Computed values

With r2SCAN, we obtain for La₃Si₂ (space group R3̄) (remark: the magnetic order is undecided) a largest atomic moment of 0.28 μB, a magnetisation of 0.18 T, a size of the spin polarisation at Fermi level of 58 % and a lead of parallel spins over the best other order of 1 meV per magnetic atom. Calculations on ThCoO₃ (space group Pnma) with r2SCAN+U yield a largest atomic moment of 2.57 μB, a magnetisation of 0.00 T and a lead of parallel spins over the best other order of -55 meV per magnetic atom. With r2SCAN, we obtain for Re₃RuNi₂O₁₁F (space group Cm) a largest atomic moment of 1.49 μB, a magnetisation of 0.12 T, a size of the spin polarisation at Fermi level of 100 % and a lead of parallel spins over the best other order of 7 meV per magnetic atom. Calculations on Sc₂FeNi₃Li₂O₈ (space group C2) with r2SCAN+U (remark: the magnetic order is undecided) yield a largest atomic moment of 3.40 μB, a magnetisation of 0.15 T and a lead of parallel spins over the best other order of -108 meV per magnetic atom. Experimentally, GaCoFe2 (L2_1, Fm-3m) has a saturation moment per atom of 1.27 μB. Calculations on inverse Heusler GaCoFe₂ with r2SCAN yield a largest atomic moment of 2.79 μB, a magnetisation of 1.59 T, a size of the spin polarisation at Fermi level of 51 % and a lead of parallel spins over the best other order of 104 meV per magnetic atom. Calculations on GaCoLa (space group C2/m) with r2SCAN (remark: the magnetic order is undecided) yield a largest atomic moment of 0.20 μB, a magnetisation of 0.00 T, a size of the spin polarisation at Fermi level of 0.00 % and a lead of parallel spins over the best other order of -1 meV per magnetic atom. Calculations on Co3Cu5C (space group P-3m1) with r2SCAN yield a largest atomic moment of 1.93 μB, a magnetisation of 0.00 T, a size of the spin polarisation at Fermi level of 0.00 % and a lead of parallel spins over the best other order of -9 meV per magnetic atom. With r2SCAN, we obtain for IrSnO₄ (space group Cmmm) a largest atomic moment of 0.42 μB, a magnetisation of 0.00 T, a size of the spin polarisation at Fermi level of 0.00 % and a lead of parallel spins over the best other order of -6 meV per magnetic atom. Calculations on Bi₃Gd₃Ca₂TeO₁₃ (space group C2/m) with r2SCAN (remark: the magnetic order is undecided) yield a largest atomic moment of 6.87 μB, a magnetisation of 0.00 T and a lead of parallel spins over the best other order of -2 meV per magnetic atom. Calculations on Cr₈Y₇O₂₄ (space group Cm) with r2SCAN yield a largest atomic moment of 2.31 μB, a magnetisation of 0.00 T and a lead of parallel spins over the best other order of -12 meV per magnetic atom. With r2SCAN+U, we obtain for CoGeTeO6 (space group P-421m) a largest atomic moment of 2.56 μB, a magnetisation of 0.00 T and a lead of parallel spins over the best other order of -10.2 meV per magnetic atom. Calculations on Co10GeB3 (space group Fm-3m) with r2SCAN yield a largest atomic moment of 1.65 μB, a magnetisation of 0.99 T, a size of the spin polarisation at Fermi level of 73 % and a lead of parallel spins over the best other order of 54 meV per magnetic atom. With r2SCAN, we obtain for Sc₁₂Cu₃CsGe₃Te₁₂ (space group P6̄2m) (remark: the magnetic order is undecided) a largest atomic moment of 0.19 μB, a magnetisation of 0.03 T, a size of the spin polarisation at Fermi level of 7 % and a lead of parallel spins over the best other order of 0.0 meV per magnetic atom. With HSE06, we obtain for Sr7BeMn16F48 (space group Cm) (remark: the magnetic order is undecided) a largest atomic moment of 4.26 μB. Calculations on CoFeTc₂Th₂Si₄ (space group Ibam) with r2SCAN yield a largest atomic moment of 1.77 μB, a magnetisation of 0.00 T and a size of the spin polarisation at Fermi level of 0.00 %. With HSE06, we obtain for V₇NbGaGd₇O₃₂ (space group Cm) (remark: the magnetic order is undecided) a largest atomic moment of 6.88 μB, a magnetisation of 0.13 T and a lead of parallel spins over the best other order of -1 meV per magnetic atom. Calculations on NiCo₂Fe₂Ti (space group P4/nmm) with r2SCAN yield a largest atomic moment of 3.11 μB, a magnetisation of 0.08 T, a size of the spin polarisation at Fermi level of 7 % and a lead of parallel spins over the best other order of -8 meV per magnetic atom. With r2SCAN, we obtain for Fe₂Mn₂Sr₆O₁₃ (space group P4/mmm) a largest atomic moment of 3.55 μB, a magnetisation of 0.00 T and a lead of parallel spins over the best other order of -129 meV per magnetic atom. Calculations on NaCa₂Mn₂As₃O₁₂ (space group I4₁/acd) with r2SCAN+U (remark: the magnetic order is undecided) yield a largest atomic moment of 4.24 μB, a magnetisation of 0.00 T and a lead of parallel spins over the best other order of -2 meV per magnetic atom. Calculations on NiCo₂₈ (space group I4̄3m) with r2SCAN yield a largest atomic moment of 2.07 μB, a magnetisation of 1.92 T, a size of the spin polarisation at Fermi level of 67 % and a lead of parallel spins over the best other order of 128 meV per magnetic atom. Calculations on Ir₂Ba₃O₉ (space group R3̄c) with r2SCAN+rVV10 yield a largest atomic moment of 0.94 μB, a magnetisation of 0.00 T and a lead of parallel spins over the best other order of -84 meV per magnetic atom. Calculations on SnFeHf (space group P6₃mc) with r2SCAN yield a largest atomic moment of 2.48 μB, a magnetisation of 0.00 T, a size of the spin polarisation at Fermi level of 0.00 % and a lead of parallel spins over the best other order of -62 meV per magnetic atom. With r2SCAN+rVV10, we obtain for FeMoSi (space group Cmcm) a largest atomic moment of 1.77 μB, a magnetisation of 0.00 T, a size of the spin polarisation at Fermi level of 0.00 % and a lead of parallel spins over the best other order of -12 meV per magnetic atom. Calculations on Fe₆Mn₆Zn₁₁O₃₂ (space group C2/m) with r2SCAN+U (remark: the magnetic order is undecided) yield a largest atomic moment of 3.98 μB, a magnetisation of 0.20 T and a lead of parallel spins over the best other order of -5 meV per magnetic atom.